Simulation summary

According to CCSD(T)//ωB97X-D3(BJ), the homogeneous gas reaction SiH3N(CH3)2 + SiCl2 → CH3N(CH3)SiH2SiHCl2 (bond insertion) has a Δ_rH(298 K) of -140.0 kJ mol⁻¹.
According to ωB97M-V//PBE0-D3(BJ), the gas-phase reaction SiMe3(NHiPr) → SiHMe3 + HN=CMe2 (remark: not checked against measurements) has a ΔH_rxn at 298 K of 136.6 kJ mol⁻¹, a Gibbs free energy change of the reaction at 298 K and 1 bar of 88 kJ mol⁻¹, a Gibbs free energy change of the reaction at 500 K and 1 bar of 53 kJ mol⁻¹ and a Gibbs free energy change of the reaction at 700 K and 1 bar of 19 kJ mol⁻¹.